Relaxed structures from a DFT study of interstitial H near the interface of Al2O3 on 4H-SiC(0001)

They can include metastable forms and reference structures, such as a clean host or a free molecule. Learned potentials proposed many of the starting structures, and made any amorphous part.

A periodic cell (Al50C75H5O81Si75, charge -1), relaxed in r2SCAN:
286
Lattice="11.0974 0 0 -0.4268 11.0892 0 0.2194 0.2714 24.2736" pbc="T T T"
C 8.168 0.804 0.149
C 4.272 4.437 0.145
C 6.449 6.684 0.219
C 0.421 8.198 0.178
C 5.582 9.659 0.218
C 0.049 0.083 0.309
C 5.164 1.518 0.326
C 2.194 2.326 0.348
C 10.285 3.046 0.279
C 7.304 3.735 0.255
C 3.439 7.515 0.327
C 8.658 8.917 0.282
C 2.579 10.462 0.28
C 1.229 5.22 0.387
C 9.426 5.974 0.437
Si 6.476 0.283 0.829
Si 8.577 2.513 0.838
Si 5.583 3.278 0.838
Si 4.725 6.178 0.774
Si 1.688 7.007 0.844
Si 6.874 8.407 0.803
Si 0.449 1.829 0.9
Si 2.623 4.047 0.943
Si 7.695 5.458 0.896
Si 3.913 9.211 0.922
Si 0.865 9.883 0.872
Si 8.988 10.682 0.867
Si 3.474 1.07 0.968
Si 9.898 7.693 0.977
Si 10.664 4.731 1.072
C 6.458 0.306 2.746
C 4.726 6.22 2.72
C 6.893 8.443 2.726
C 3.458 1.058 2.821
C 0.48 1.801 2.792
C 8.581 2.519 2.761
C 5.584 3.271 2.757
C 2.599 4.027 2.817
C 7.711 5.476 2.793
C 1.738 6.966 2.765
C 9.871 7.704 2.839
C 3.883 9.213 2.796
C 0.903 9.919 2.772
C 9.013 10.67 2.767
C 10.691 4.737 2.901
Si 1.746 0.554 3.413
Si 9.857 1.303 3.406
Si 6.872 2.034 3.381
Si 3.892 2.794 3.421
Si 8.973 4.238 3.443
Si 6.002 4.995 3.393
Si 3.033 5.754 3.401
Si 8.148 7.204 3.406
Si 5.173 7.946 3.362
Si 2.178 8.688 3.406
Si 10.29 9.438 3.414
Si 7.305 10.165 3.384
Si 4.331 10.917 3.418
Si 0.899 3.513 3.453
Si 0.049 6.476 3.455
C 1.752 0.553 5.305
C 9.862 1.302 5.306
C 6.87 2.033 5.289
C 3.889 2.78 5.312
C 0.905 3.51 5.333
C 8.994 4.247 5.329
C 6.012 4.997 5.295
C 3.035 5.74 5.303
C 0.05 6.473 5.335
C 8.151 7.211 5.302
C 5.17 7.948 5.276
C 2.181 8.685 5.304
C 10.292 9.438 5.305
C 7.302 10.163 5.286
C 4.319 10.911 5.306
Si 6.452 0.306 5.917
Si 3.461 1.051 5.922
Si 0.475 1.784 5.934
Si 8.571 2.524 5.932
Si 5.601 3.272 5.921
Si 2.612 4.013 5.934
Si 10.712 4.742 5.942
Si 7.718 5.488 5.929
Si 4.742 6.23 5.922
Si 1.758 6.963 5.94
Si 9.86 7.709 5.926
Si 6.871 8.442 5.919
Si 3.892 9.18 5.919
Si 0.903 9.916 5.927
Si 9.007 10.663 5.92
C 6.446 0.3 7.803
C 3.463 1.049 7.806
C 0.481 1.78 7.818
C 8.571 2.522 7.821
C 5.608 3.274 7.809
C 2.615 4.007 7.822
C 10.716 4.739 7.825
C 7.732 5.492 7.812
C 4.746 6.228 7.815
C 1.759 6.953 7.826
C 9.863 7.709 7.804
C 6.87 8.44 7.81
C 3.89 9.179 7.817
C 0.909 9.909 7.812
C 9.007 10.662 7.805
Si 8.142 0.792 8.44
Si 5.176 1.545 8.423
Si 2.192 2.28 8.443
Si 10.284 3.006 8.437
Si 4.326 4.501 8.441
Si 9.439 5.989 8.444
Si 0.473 8.181 8.444
Si 8.577 8.935 8.44
Si 2.611 10.417 8.446
Si 10.724 11.136 8.432
Si 7.31 3.781 8.458
Si 1.328 5.227 8.457
Si 6.456 6.714 8.459
Si 3.465 7.455 8.453
Si 5.597 9.667 8.46
C 8.125 0.783 10.334
C 5.178 1.555 10.293
C 10.275 2.989 10.318
C 4.328 4.493 10.337
C 9.457 6.002 10.315
C 6.464 6.709 10.345
C 0.484 8.167 10.334
C 8.576 8.939 10.317
C 2.613 10.426 10.35
C 10.73 11.12 10.315
C 2.2 2.282 10.352
C 7.323 3.799 10.374
C 1.327 5.207 10.362
C 3.457 7.449 10.351
C 5.59 9.662 10.369
Si 3.49 1.066 10.95
Si 0.478 1.764 10.903
Si 8.56 2.504 10.897
Si 5.621 3.269 10.925
Si 2.624 4.004 10.943
Si 10.688 4.729 10.948
Si 0.91 9.885 10.941
Si 9.003 10.656 10.909
Si 6.412 0.304 10.974
Si 7.785 5.545 11.034
Si 4.762 6.224 10.95
Si 1.75 6.924 10.956
Si 9.862 7.722 10.954
Si 6.878 8.427 11.004
Si 3.882 9.171 10.956
H 0.511 1.716 12.377
H 4.726 6.196 12.442
O 10.572 4.662 12.532
O 9.092 10.729 12.543
O 6.202 0.38 12.609
O 3.635 1.15 12.624
O 8.45 2.433 12.555
O 5.605 3.185 12.594
O 2.771 4.008 12.621
O 1.826 6.876 12.614
O 9.766 7.888 12.605
O 6.924 8.298 12.603
O 3.769 9.265 12.608
O 0.898 9.686 12.583
O 7.996 5.713 12.66
Al 4.272 10.852 13.484
Al 4.006 2.882 13.559
Al 8.125 7.42 13.556
Al 2.037 8.486 13.649
Al 6.907 2.325 13.732
Al 9.358 4.08 13.669
Al 10.199 9.425 13.678
Al 9.584 1.029 13.762
Al 2.566 5.409 13.918
O 10.341 2.605 14.14
O 10.508 11.11 14.414
O 7.977 1.013 14.596
O 5.128 1.91 14.62
O 7.735 3.748 14.558
O 8.742 8.887 14.604
O 2.736 10.151 14.584
O 3.943 4.373 14.708
O 2.9 7.074 14.685
O 0.511 8.754 14.747
O 2.059 1.683 14.852
O 1.27 4.548 14.936
Al 1.121 11.056 14.878
Al 0.727 2.796 15.053
O 9.755 5.19 15.072
O 5.191 10.457 15.113
O 7.648 6.8 15.221
Al 7.903 5.102 15.72
Al 6.712 11.179 15.792
Al 0.141 5.499 15.946
Al 3.849 9.62 16.024
Al 8.221 8.375 16.218
Al 4.758 1.38 16.255
Al 4.46 4.375 16.396
Al 2.876 7.158 16.44
O 11.023 2.368 16.635
O 1.007 6.88 16.584
Al 0.429 8.613 16.567
O 0.624 10.644 16.628
O 6.241 4.349 16.695
O 4.564 8.04 16.691
O 2.335 8.867 16.829
O 6.414 1.383 16.88
O 7.451 10.022 16.876
O 3.493 11.105 17
O 4.032 2.768 17.121
O 9.792 8.494 17.121
O 3.244 5.507 17.187
O 8.803 4.986 17.334
Al 0.262 0.913 17.577
O 0.313 4.716 17.595
Al 6.879 2.951 17.703
Al 10.037 3.54 17.718
O 7.349 7.496 17.652
Al 1.976 10.411 17.863
O 8.558 2.566 18.026
Al 5.664 7.846 18.069
Al 1.879 5.098 18.314
O 1.886 1.036 18.393
Al 8.431 6.319 18.413
O 9.66 11.259 18.539
Al 3.291 2.103 18.589
O 0.644 8.958 18.691
Al 7.261 10.303 18.676
O 5.638 9.52 18.817
Al 9.954 8.83 18.944
O 5.253 6.508 19.146
O 10.633 2.645 19.221
O 2.325 3.525 19.165
O 6.196 3.392 19.325
O 9.753 7.036 19.348
O 2.826 9.89 19.309
O 4.625 1.172 19.437
Al 9.165 1.474 19.392
O 7.434 0.775 19.556
O 1.967 6.357 19.634
O 8.305 9.261 19.627
Al 4.409 10.481 19.636
O 7.834 5.536 19.844
Al 1.952 8.375 19.837
Al 0.988 2.837 20.14
Al 6.092 5.09 20.074
Al 3.838 6.198 20.383
Al 5.906 2.059 20.465
O 3.606 7.968 20.65
Al 9.287 6.222 20.927
O 1.522 1.354 21.031
O 10.289 9.679 21.058
O 9.659 1.21 21.213
O 0.578 4.143 21.218
H 5.08 8.034 21.226
Al 8.539 9.201 21.446
O 4.542 10.343 21.41
Al 11.165 0.283 21.507
O 1.496 8.931 21.509
O 4.423 2.469 21.61
Al 1.282 5.786 21.561
O 10.94 6.876 21.642
O 7.206 2.353 21.81
O 2.987 5.525 21.842
O 8.294 7.418 21.764
O 5.919 8.154 21.76
O 9.227 4.653 22.014
O 6.517 5.189 21.956
Al 3.132 9.252 22.044
O 7.336 10.451 21.98
Al 2.982 1.433 22.152
Al 8.302 1.014 22.398
Al 4.016 4.18 22.439
Al 6.817 6.839 22.549
Al -0.002 8.548 22.47
Al 5.807 9.782 22.537
Al 7.639 3.974 22.563
Al 10.755 4.092 22.773
O 2.774 10.923 23.028
O 0.418 0.408 23.159
O 2.57 2.83 23.153
O 3.716 8.129 23.204
O 9.357 9.184 23.153
O 0.948 5.283 23.297
H 5.359 1.791 23.505
H 9.706 6.28 23.624

A periodic cell (Al50C75H5O81Si75, charge -1), relaxed in r2SCAN:
286
Lattice="11.0974 0 0 -0.4268 11.0892 0 0.2194 0.2714 24.2736" pbc="T T T"
C 8.192 0.775 0.154
C 10.343 3.089 0.217
C 7.32 3.721 0.245
C 4.29 4.425 0.17
C 6.499 6.646 0.211
C 0.471 8.198 0.17
C 5.609 9.596 0.244
C 0.046 0.103 0.307
C 5.188 1.481 0.3
C 2.234 2.299 0.344
C 3.476 7.498 0.29
C 8.7 8.902 0.288
C 2.652 10.329 0.26
C 1.311 5.229 0.393
C 9.472 5.968 0.437
Si 6.5 0.24 0.81
Si 8.623 2.5 0.796
Si 5.604 3.233 0.832
Si 4.756 6.172 0.761
Si 6.909 8.385 0.813
Si 0.933 9.901 0.834
Si 3.486 0.948 0.873
Si 0.472 1.838 0.874
Si 7.738 5.431 0.897
Si 1.738 7.006 0.856
Si 9.015 10.671 0.898
Si 2.651 4.017 0.989
Si 9.943 7.689 0.976
Si 3.932 9.188 0.965
Si 10.719 4.728 1.059
C 6.468 0.275 2.743
C 8.607 2.501 2.741
C 4.744 6.198 2.715
C 6.914 8.407 2.741
C 3.47 1.023 2.779
C 0.494 1.79 2.785
C 5.6 3.24 2.75
C 2.619 3.999 2.844
C 7.734 5.45 2.795
C 1.76 6.953 2.777
C 9.894 7.685 2.844
C 3.911 9.164 2.836
C 0.898 9.906 2.765
C 9.012 10.641 2.794
C 10.722 4.724 2.895
Si 1.761 0.534 3.396
Si 9.872 1.281 3.4
Si 6.892 2.003 3.364
Si 3.907 2.745 3.409
Si 8.998 4.214 3.434
Si 6.018 4.966 3.385
Si 3.051 5.735 3.408
Si 8.169 7.179 3.41
Si 5.193 7.916 3.38
Si 2.186 8.679 3.409
Si 10.301 9.421 3.419
Si 7.309 10.137 3.392
Si 4.336 10.89 3.409
Si 0.913 3.49 3.461
Si 0.068 6.461 3.459
C 1.753 0.531 5.306
C 9.864 1.278 5.311
C 6.878 2.007 5.285
C 3.894 2.749 5.313
C 0.906 3.489 5.346
C 9.002 4.223 5.331
C 6.016 4.968 5.296
C 3.038 5.718 5.315
C 0.052 6.45 5.345
C 8.158 7.183 5.313
C 5.177 7.915 5.296
C 2.177 8.664 5.314
C 10.29 9.413 5.319
C 7.299 10.136 5.3
C 4.318 10.887 5.31
Si 6.449 0.283 5.916
Si 3.46 1.024 5.923
Si 0.476 1.759 5.937
Si 8.573 2.5 5.933
Si 5.604 3.243 5.919
Si 2.617 3.986 5.938
Si 7.722 5.46 5.933
Si 4.746 6.2 5.93
Si 1.756 6.941 5.947
Si 9.861 7.686 5.936
Si 6.875 8.413 5.927
Si 3.89 9.154 5.917
Si 0.9 9.894 5.931
Si 9.003 10.639 5.924
Si 10.713 4.721 5.951
C 6.435 0.277 7.81
C 3.453 1.023 7.817
C 0.471 1.757 7.83
C 8.56 2.501 7.833
C 5.6 3.247 7.82
C 2.608 3.98 7.836
C 10.704 4.719 7.844
C 7.722 5.465 7.829
C 4.737 6.196 7.827
C 1.743 6.927 7.841
C 9.85 7.685 7.824
C 6.862 8.413 7.822
C 3.875 9.15 7.82
C 0.894 9.881 7.826
C 8.995 10.637 7.82
Si 8.13 0.77 8.446
Si 5.164 1.519 8.432
Si 10.273 2.984 8.445
Si 2.595 10.391 8.447
Si 10.711 11.113 8.438
Si 2.182 2.254 8.455
Si 7.296 3.755 8.475
Si 4.317 4.469 8.458
Si 1.319 5.199 8.471
Si 9.423 5.97 8.466
Si 6.442 6.689 8.465
Si 3.449 7.422 8.451
Si 0.455 8.154 8.465
Si 8.564 8.911 8.454
Si 5.581 9.64 8.451
C 8.103 0.765 10.35
C 5.159 1.526 10.309
C 10.256 2.971 10.331
C 3.426 7.407 10.347
C 8.544 8.919 10.346
C 10.708 11.098 10.325
C 2.184 2.253 10.376
C 7.298 3.775 10.41
C 4.313 4.458 10.364
C 1.308 5.176 10.385
C 9.426 5.988 10.353
C 6.436 6.689 10.359
C 0.446 8.137 10.376
C 5.554 9.631 10.354
C 2.582 10.396 10.355
Si 0.457 1.742 10.906
Si 8.544 2.487 10.918
Si 3.841 9.125 10.93
Si 8.981 10.641 10.912
Si 6.386 0.265 10.966
Si 3.474 1.032 10.961
Si 5.597 3.231 10.973
Si 2.609 3.975 10.977
Si 10.665 4.71 10.962
Si 4.733 6.194 10.957
Si 1.726 6.892 10.978
Si 9.816 7.709 11.013
Si 6.83 8.412 10.999
Si 0.881 9.86 10.954
Si 7.747 5.528 11.055
H 0.465 1.693 12.385
O 10.53 4.673 12.547
H 4.691 6.18 12.452
O 6.178 0.266 12.6
O 3.63 1.084 12.642
O 8.471 2.424 12.586
O 5.577 3.115 12.645
O 1.802 6.846 12.643
O 6.833 8.319 12.615
O 3.696 9.181 12.575
O 0.834 9.66 12.604
O 9.083 10.724 12.555
O 2.758 3.98 12.658
O 7.914 5.741 12.691
O 9.645 7.925 12.7
Al 4.219 10.725 13.424
Al 8.009 7.409 13.557
Al 9.602 1.095 13.722
Al 3.938 2.797 13.653
Al 9.361 4.082 13.708
Al 1.967 8.459 13.681
Al 10.177 9.48 13.678
Al 6.887 2.306 13.814
Al 2.582 5.417 13.936
O 10.358 2.638 14.179
O 10.535 11.154 14.384
O 7.97 0.932 14.533
O 2.694 10.14 14.548
O 7.741 3.746 14.596
O 8.37 9.167 14.647
O 5.176 1.877 14.705
O 2.899 7.095 14.713
O 2.119 1.792 14.765
O 3.929 4.355 14.755
O 0.382 8.677 14.77
Al 1.168 11.155 14.833
O 5.232 10.146 14.87
O 1.265 4.607 14.952
Al 7.024 10.405 14.962
Al 0.753 2.867 15.069
O 9.746 5.217 15.089
O 7.681 6.875 15.294
Al 7.904 5.126 15.749
Al 0.137 5.546 15.97
Al 3.917 9.557 15.981
Al 4.83 1.415 16.352
Al 4.442 4.402 16.445
Al 8.074 8.412 16.381
Al 2.904 7.186 16.479
O 0.685 10.715 16.549
O 11.073 2.423 16.647
O 1.03 6.9 16.646
Al 0.414 8.637 16.618
O 6.242 4.367 16.716
O 7.235 10.054 16.728
O 4.59 8.005 16.803
O 2.37 8.901 16.794
O 3.59 11.068 16.904
O 9.708 8.547 17.107
O 6.346 1.363 17.198
O 4.059 2.799 17.188
O 3.271 5.565 17.242
O 8.783 5.072 17.34
Al 0.339 0.953 17.537
O 0.279 4.771 17.614
Al 6.9 2.995 17.738
Al 10.001 3.586 17.704
Al 2.043 10.489 17.788
O 8.569 2.534 17.894
O 7.248 7.583 17.897
Al 6.579 11.015 18.102
O 1.956 1.131 18.28
Al 1.839 5.294 18.351
Al 8.565 6.457 18.416
Al 5.389 7.906 18.417
O 0.645 9.011 18.535
O 9.815 11.24 18.544
Al 3.269 2.216 18.674
O 5.539 9.759 18.838
Al 10.003 9.098 18.962
O 2.307 3.686 19.129
O 10.486 2.788 19.252
H 7.708 8.764 19.297
Al 9.215 1.412 19.405
O 6.215 3.462 19.367
O 9.779 7.263 19.393
O 2.597 10.105 19.392
O 7.39 0.951 19.549
O 5.488 6.345 19.52
O 4.571 1.179 19.568
O 1.703 6.523 19.635
O 3.824 8.066 19.669
Al 1.987 8.403 19.711
O 8.321 9.414 19.679
O 8.192 5.44 19.809
Al 4.214 10.403 19.86
Al 0.853 3.188 20.049
Al 6.533 5.063 20.031
Al 5.975 2.05 20.463
O 1.326 1.807 20.93
Al 9.406 6.287 20.939
Al 4.419 6.963 20.892
O 9.673 1.012 21.14
O 0.61 4.487 21.139
O 10.445 9.651 21.058
Al 0.355 0.328 21.541
O 4.389 2.709 21.516
Al 1.486 6.099 21.451
O 1.752 8.423 21.535
Al 8.606 9.244 21.516
O 3.408 5.642 21.598
O 4.356 10.288 21.629
O 8.24 7.438 21.665
O 7.242 2.311 21.827
O 6.479 5.114 21.837
O 10.896 6.849 21.775
O 5.701 7.87 21.771
Al 2.85 1.615 21.859
O 7.241 10.323 22.017
O 1.817 11.044 21.972
O 9.231 4.7 22.066
Al 8.366 0.894 22.392
Al 0.069 8.492 22.448
Al 6.857 6.796 22.54
Al 7.678 3.924 22.569
Al 3.911 4.167 22.586
Al 5.677 9.536 22.56
Al 2.805 9.709 22.611
Al 10.866 4.308 22.733
O 2.608 2.84 23.145
O 11.051 0.533 23.197
O 1.261 5.333 23.227
O 3.678 8.202 23.165
O 9.395 9.11 23.157
H 5.402 1.742 23.478
H 9.733 6.296 23.624

A periodic cell (Al50C75H5O81Si75, charge +1), relaxed in HSE06:
286
Lattice="11.0974 0 0 -0.4268 11.0892 0 0.2194 0.2714 24.2736" pbc="T T T"
C 8.171 0.805 0.135
C 10.314 3.087 0.225
C 7.304 3.755 0.228
C 4.273 4.444 0.188
C 6.479 6.664 0.237
C 0.437 8.208 0.228
C 8.684 8.919 0.246
C 5.58 9.635 0.191
C 0.052 0.093 0.289
C 5.165 1.522 0.325
C 3.417 7.514 0.276
C 2.581 10.482 0.284
C 2.208 2.341 0.373
C 1.28 5.238 0.37
C 9.451 5.983 0.437
Si 6.477 0.273 0.817
Si 8.596 2.527 0.805
Si 4.73 6.194 0.776
Si 6.89 8.408 0.798
Si 0.451 1.844 0.884
Si 5.598 3.274 0.856
Si 7.721 5.454 0.919
Si 1.699 7.011 0.884
Si 3.913 9.21 0.907
Si 0.867 9.904 0.898
Si 8.995 10.687 0.861
Si 3.481 1.076 0.994
Si 2.625 4.057 1.008
Si 9.906 7.702 1
Si 10.696 4.742 1.063
C 6.456 0.297 2.732
C 8.587 2.522 2.733
C 4.723 6.225 2.711
C 6.897 8.44 2.716
C 3.459 1.058 2.835
C 0.478 1.802 2.78
C 5.589 3.269 2.759
C 7.719 5.471 2.8
C 1.737 6.964 2.784
C 3.877 9.202 2.779
C 0.901 9.924 2.784
C 9.01 10.666 2.758
C 2.604 4.024 2.853
C 10.705 4.74 2.891
C 9.868 7.706 2.85
Si 1.742 0.557 3.424
Si 9.856 1.302 3.398
Si 6.879 2.028 3.372
Si 3.899 2.789 3.441
Si 8.983 4.233 3.441
Si 6.004 4.995 3.395
Si 3.034 5.757 3.423
Si 8.146 7.203 3.414
Si 5.173 7.946 3.36
Si 2.173 8.688 3.416
Si 10.285 9.44 3.424
Si 7.303 10.162 3.381
Si 4.33 10.909 3.416
Si 0.897 3.509 3.466
Si 0.046 6.476 3.468
C 1.743 0.55 5.311
C 9.854 1.296 5.299
C 6.866 2.026 5.279
C 3.886 2.774 5.323
C 0.896 3.505 5.342
C 8.991 4.24 5.326
C 6.005 4.991 5.292
C 3.027 5.737 5.315
C 0.039 6.467 5.341
C 8.142 7.205 5.304
C 5.161 7.942 5.27
C 2.171 8.68 5.306
C 10.281 9.433 5.309
C 7.294 10.157 5.28
C 4.31 10.901 5.302
Si 6.444 0.3 5.912
Si 3.454 1.043 5.927
Si 0.465 1.778 5.939
Si 8.563 2.517 5.93
Si 5.597 3.265 5.924
Si 2.605 4.007 5.944
Si 7.712 5.48 5.929
Si 4.735 6.223 5.925
Si 1.745 6.958 5.947
Si 9.848 7.705 5.931
Si 6.862 8.436 5.915
Si 3.881 9.172 5.917
Si 0.892 9.91 5.931
Si 8.995 10.659 5.919
Si 10.703 4.738 5.951
C 6.43 0.292 7.799
C 3.449 1.039 7.811
C 0.466 1.773 7.823
C 8.555 2.515 7.821
C 5.597 3.263 7.813
C 2.602 3.997 7.832
C 10.7 4.734 7.835
C 7.717 5.482 7.815
C 4.731 6.215 7.814
C 1.736 6.942 7.832
C 9.843 7.702 7.81
C 6.854 8.431 7.803
C 3.868 9.167 7.81
C 0.89 9.895 7.816
C 8.988 10.654 7.806
Si 8.124 0.786 8.436
Si 5.161 1.534 8.425
Si 10.267 2.998 8.435
Si 4.314 4.486 8.448
Si 6.437 6.706 8.45
Si 3.443 7.438 8.442
Si 8.556 8.926 8.437
Si 5.574 9.655 8.441
Si 2.59 10.407 8.442
Si 10.707 11.127 8.425
Si 2.179 2.27 8.452
Si 7.294 3.771 8.463
Si 1.314 5.215 8.467
Si 9.419 5.985 8.452
Si 0.449 8.168 8.454
C 8.1 0.777 10.337
C 5.161 1.538 10.299
C 10.255 2.982 10.315
C 4.316 4.471 10.349
C 9.427 6 10.333
C 6.435 6.701 10.336
C 3.424 7.42 10.331
C 8.541 8.932 10.324
C 5.55 9.641 10.339
C 2.581 10.412 10.347
C 10.707 11.109 10.305
C 2.185 2.267 10.369
C 7.302 3.788 10.388
C 1.309 5.188 10.376
C 0.446 8.148 10.358
Si 0.455 1.752 10.888
Si 8.544 2.5 10.9
Si 5.606 3.245 10.95
Si 10.664 4.72 10.941
Si 4.734 6.209 10.937
Si 3.837 9.137 10.916
Si 0.878 9.87 10.934
Si 8.981 10.652 10.886
Si 6.384 0.272 10.953
Si 3.477 1.048 10.955
Si 2.615 3.988 10.966
Si 7.747 5.539 11.026
Si 1.727 6.904 10.965
Si 9.816 7.721 10.983
Si 6.83 8.422 10.977
H 0.459 1.694 12.365
H 4.698 6.198 12.431
O 10.532 4.675 12.524
O 9.094 10.731 12.527
O 6.178 0.255 12.586
O 3.648 1.109 12.639
O 8.475 2.442 12.571
O 5.608 3.129 12.624
O 2.787 3.992 12.648
O 1.811 6.859 12.628
O 6.838 8.322 12.592
O 3.684 9.192 12.561
O 0.826 9.661 12.584
O 7.911 5.745 12.658
O 9.65 7.933 12.669
Al 4.214 10.732 13.397
Al 8.023 7.396 13.497
Al 4.008 2.829 13.616
Al 10.192 9.489 13.626
Al 9.611 1.079 13.701
Al 9.389 4.053 13.68
Al 1.962 8.46 13.657
Al 6.92 2.322 13.796
Al 2.59 5.405 13.926
O 10.374 2.616 14.149
O 10.521 11.137 14.377
O 7.978 0.929 14.514
O 2.686 10.132 14.546
O 7.776 3.749 14.6
O 8.372 9.179 14.605
O 5.23 1.909 14.697
O 3.96 4.363 14.744
O 2.881 7.079 14.715
O 2.095 1.747 14.799
O 0.386 8.709 14.757
Al 1.14 11.13 14.846
O 5.217 10.165 14.869
Al 7.017 10.401 14.914
O 1.295 4.574 14.962
Al 0.755 2.836 15.051
O 9.8 5.18 15.069
O 7.758 6.866 15.251
Al 8.018 5.129 15.722
Al 3.879 9.557 15.946
Al 0.171 5.502 15.983
Al 4.915 1.385 16.326
Al 8.14 8.409 16.279
Al 4.473 4.387 16.427
Al 2.849 7.155 16.474
O 11.034 2.402 16.628
O 0.989 6.905 16.638
Al 0.398 8.642 16.593
O 0.654 10.728 16.579
O 7.234 10.005 16.691
O 6.273 4.381 16.767
O 4.553 7.98 16.797
O 2.344 8.891 16.781
O 3.612 11.068 16.905
O 9.71 8.544 17.104
O 6.428 1.358 17.217
O 4.111 2.771 17.153
O 8.91 5.081 17.326
O 3.272 5.534 17.266
Al 0.317 0.98 17.599
O 0.371 4.724 17.648
Al 10.106 3.557 17.749
Al 6.906 3.018 17.793
O 7.316 7.514 17.792
Al 2.033 10.468 17.76
O 8.597 2.659 18.126
Al 6.654 10.953 18.1
Al 5.61 7.88 18.2
O 1.963 1.101 18.33
Al 1.903 5.194 18.425
Al 8.674 6.471 18.37
O 9.726 11.209 18.534
Al 3.331 2.162 18.61
O 0.598 9.075 18.57
O 5.539 9.653 18.769
Al 9.925 9.217 18.946
O 10.735 2.548 19.191
O 2.404 3.583 19.224
H 7.663 8.636 19.197
O 2.718 9.998 19.291
Al 9.192 1.437 19.413
O 6.169 3.541 19.406
O 9.788 7.327 19.411
O 4.625 1.205 19.509
O 5.373 6.564 19.539
O 7.383 0.919 19.567
O 8.15 9.372 19.58
O 1.703 6.459 19.687
Al 4.297 10.484 19.717
O 8.141 5.549 19.777
Al 1.772 8.464 19.821
Al 6.472 5.201 19.979
Al 1.046 2.865 20.146
Al 5.954 2.096 20.475
O 3.361 8.174 20.626
Al 9.433 6.353 20.929
O 10.166 9.784 20.876
O 1.551 1.387 21.052
Al 4.41 6.944 21.105
O 9.64 1.208 21.209
O 0.662 4.208 21.192
Al 1.51 5.833 21.432
Al 8.536 9.242 21.437
Al 11.177 0.292 21.496
O 1.339 9.153 21.513
O 4.501 10.341 21.463
O 4.436 2.583 21.62
O 3.425 5.496 21.61
O 11.029 6.883 21.727
O 8.259 7.459 21.689
O 7.221 2.385 21.815
O 6.451 5.205 21.802
O 5.722 7.927 21.882
O 9.245 4.754 22.026
O 7.284 10.405 21.978
Al 3.013 1.463 22.147
Al 3.004 9.349 22.073
Al 8.277 0.99 22.396
Al 7.661 4.005 22.539
Al 5.766 9.645 22.505
Al 3.944 4.089 22.633
Al 6.886 6.834 22.588
Al 0.024 8.525 22.576
Al 10.83 4.246 22.748
O 0.374 0.337 23.149
O 3.489 8.035 23.133
O 9.39 9.155 23.116
O 2.752 10.977 23.058
O 2.612 2.835 23.192
O 1.218 5.288 23.227
H 5.364 1.791 23.506
H 9.714 6.3 23.622
